Computed values

AGSe (I$\bar{4}$2d), on the lattice of AgGaS2 / DFT-r2SCAN / average nearest-neighbor distance 2.370 Å / mean Se-site bond distance (CN = 4) 2.416 Å
CdZrCSe (P3m1), on the lattice of MgZrCSe / DFT-PBE / average nearest-neighbor distance 2.219 Å / mean Cd-site bond distance (CN = 3) 2.310 Å
Hf3CoPd2Ge3 (Amm2), +2.25% shear strain between [010] and [100] / DFT-PBE / average nearest-neighbor distance 2.562 Å / minimum first-shell distance around Co 2.434 Å / distance from Co to its farthest first-shell neighbor 2.437 Å
Ge3Si5 (Pmm2), +3% biaxial strain in the (001) plane, other dimensions held / DFT-PBEsol / average nearest-neighbor distance 2.431 Å / minimum first-shell distance around Si 2.415 Å / distance from Si to its farthest first-shell neighbor 2.453 Å
PdFe (P4/mmm), on the lattice of NiFe / DFT-PBEsol / average nearest-neighbor distance 2.374 Å / mean Pd-site bond distance (CN = 12) 2.561 Å
Ru$_4$N (Pm$\bar{3}$m), on the lattice of Fe4N / DFT-PBEsol / average nearest-neighbor distance 1.997 Å / avg. 1NN shell distance (Ru site) 2.354 Å
cadmium selenide (P3$_2$21), on the lattice of HgSe / PBE+D3(BJ) / average nearest-neighbor distance 2.687 Å / mean Cd-site bond distance (CN = 2) 2.687 Å
GeSSe, sheet / DFT-PBEsol / average nearest-neighbor distance 2.464 Å / out-of-plane distance between the outermost atoms 2.904 Å / unit cell dimension a 3.480 Å / mean Ge-site bond distance (CN = 6) 2.480 Å